HSE06 run on CsK₃Mg₂Pb₂ (No. 6), thallium substituting for lead (7-fold site), 12.5% Tl substitution (remark: doubtful) finished: theoretical HOMO-LUMO gap = 0.000 eV
mBEEF run on In₆PAs₂Sb₃ (No. 156), silicon substituting for arsenic (site 2 of 2), on 1 of 6 sublattice sites finished: theoretical HOMO-LUMO gap = 0.000 eV
HSE06 run on ordered CdS₀.₂₅Te₀.₇₅ (No. 38), bismuth substituting for tellurium (site 2 of 2), on 1 of 12 sublattice sites (remark: doubtful: a missing or small moment may come from starting with too little spin, or none) finished: theoretical HOMO-LUMO gap = 0.000 eV
r²SCAN+D3(BJ)-ATM run on Hg3Zn2Se5 (Cm), Cd substituting for Hg (site 2 of 3), 1 in 9 finished: theoretical HOMO-LUMO gap = 0.061 eV